rev-vdW-DF2//r²SCAN+rVV10 gives a neutral Se atom on Ge's site in H-covered Ge(111) (1.25 nm² simulation cell) (remark: r2SCAN+rVV10 missed its lab check) a surface segregation energy relative to the eighth atomic layer (negative when favoured) of -0.52 eV, a segregation energy from the eighth atomic layer to the fourth atomic layer (negative if favourable) of 0.02 eV and an E_seg(8→1) with the site's H desorbed as ½ H2 (negative = favourable) of -1.22 eV.